Simulation summary

Crystal	Symmetry	Functional	Result
Mn2ZrTiO6	R3	PET-OMat-S (machine-learned potential)	modulus of rigidity (Hill average) 55.31 GPa; Hill Young's modulus EH 146.9 GPa; C11 265.0 GPa; C12 139.7 GPa; C13 82.76 GPa; C33 184.2 GPa
Cd3S2Se	P3m1	PBE	calculated bandgap 0.7 eV